With MACE-MPA-0 (machine-learned potential), we obtain for TiZrSc6 [Pmm2, no. 25] a B_0 of 57 GPa. Calculations on Ti2LaBaN5 [P4/mmm, no. 123] with DFT-r2SCAN yield a B_0 of 157 GPa. Calculations on CdMgSe2 [P-4m2, no. 115] with DFT-r2SCAN yield a B_0 of 50 GPa. With PET-OMAD-S (machine-learned potential), we obtain for Pd2AuTe6 [P-31m] a B_0 of 73 GPa.